Computed values

Task: estimate the DFT-PBEsol result for cubic MgLaCu2 in Fm-3m ((111)-plane biaxial strain: +1.2%).
Answer: min. optical phonon freq. at Γ (imag. as negative) 57.58 cm-1

Q: What does rev-vdW-DF2 give for rhombohedral BN (ε_[11-20] = +2%, uniaxial)?
A: The min. optical phonon freq. at Γ (imag. as negative) is 742.8 cm-1, the lattice thermal conductivity at 300 K, averaged over x, y and z is 328.4 W/m·K, the κ_L perpendicular to c at 300 K is 487.5 W/m·K and the direction-averaged lattice contribution to the thermal conductivity at 300 K with every element isotopically pure is 380.4 W/m·K.
Experiment gives unstrained BN (cubic, F-43m) a thermal conductivity of 760 W/(m K) (300 K). Experiment gives unstrained BN (hexagonal, P63/mmc) a thermal conductivity of 400 W/(m K) (in the basal plane, 298 K, bulk, approximate).

Q: What does DFT-r2SCAN give for cubic C in Fd-3m (ε_[110] = -1%, uniaxial)?
A: The min. optical phonon freq. at Γ (imag. as negative) is 1322 cm-1, the lattice thermal conductivity at 300 K, averaged over x, y and z is 2436 W/m·K and the direction-averaged lattice contribution to the thermal conductivity at 300 K with every element isotopically pure is 3482 W/m·K.
Measurements on unstrained C (diamond, Fd-3m) find a thermal conductivity of 2000 W/(m K) (293 K).

Q: What does PET-MAD-S 1.6 (machine-learned potential) give for hexagonal SrTe in P6_3/mmc (under 4.5 GPa pressure)?
A: The min. optical phonon freq. at Γ (imag. as negative) is 95.69 cm-1.

Task: estimate the DFT-PBEsol result for monoclinic Ti2NbV2Fe in C2/m ((100)-plane biaxial strain: -1.5%).
Answer: min. optical phonon freq. at Γ (imag. as negative) 127.8 cm-1

Task: estimate the DFT-r2SCAN result for Ag2CdSiSe3Te in Cm.
Answer: min. optical phonon freq. at Γ (imag. as negative) 27.04 cm-1

Task: estimate the DFT-PBEsol result for trigonal BaCu2GeS4 in P3_121 ((0001)-plane biaxial strain: -0.8%).
Answer: min. optical phonon freq. at Γ (imag. as negative) 47.82 cm-1

Q: What does DFT-HSE06 give for Lu2CoNi3 in R-3m?
A: The min. optical phonon freq. at Γ (imag. as negative) is 105.7 cm-1.

Q: What does DFT-HSE06 give for WPt2 in Immm (+3% biaxial strain in the (001) plane)?
A: The min. optical phonon freq. at Γ (imag. as negative) is 93.46 cm-1.

Q: What does DFT-r2SCAN give for tetragonal Ca4AsTe2Cl in I4/mmm?
A: The min. optical phonon freq. at Γ (imag. as negative) is 45.61 cm-1.

Task: estimate the PET-OMAD-S (machine-learned potential) result for monoclinic Ba2SrCaS4 in P2/m (ε_[100] = +2.25%, uniaxial).
Answer: min. optical phonon freq. at Γ (imag. as negative) 64.79 cm-1

Task: estimate the DFT-PBEsol result for tetragonal K3Au2Br in P4/mmm.
Answer: min. optical phonon freq. at Γ (imag. as negative) 35.72 cm-1